Task: estimate the r2SCAN+U result for lithium magnesium manganese oxide (LiMg2MnO4) (I-4m2).
Answer: magnetic moment 0.50 μB/atom

Q: What does r2SCAN give for silver protactinium vanadium sulfide (AgPaVS4) (Imma)?
A: The magnetic moment is 0.00 μB/atom.

Q: What does r2SCAN+rVV10 give for C8H18Cu3N12O6S2 (P-1)?
A: The magnetic moment is 0.06 μB/atom.

Task: estimate the r2SCAN+U result for strontium lanthanum titanium oxide (Sr4LaTi5O15) (C2/m).
Answer: magnetic moment 0.04 μB/atom